Calculated properties

pristine AlN (10-10) facet, surface Al atom (bonded to 3 N, and to O of the adsorbate; 0.1 Å above the adsorbate-free surface's top heavy atom) beside reacted MoO2Cl2 (split into ClMoO2 (on Al and N) and Cl (on Al)), coverage 1.08 per nm²
functional: r²SCAN+rVV10
remark: other products may be lower
distance from Al to its nearest bonded N neighbour: 1.87 Å
longest Al-N bond distance: 1.95 Å
Al–O bond length to the adsorbate: 1.75 Å